Computed values

| Formula | Symmetry | Theory | Formation energy per atom [eV/atom] |
|---|---|---|---|
| AlNi6Ta | P-6m2 | r2SCAN | -0.36 |
| ReZn | R-3m | r2SCAN | 0.06 |
| CoHgMgO6W | P1 | r2SCAN+U | -1.78 |
| Mg2Ni3O8 | P2/m | r2SCAN+U | -1.40 |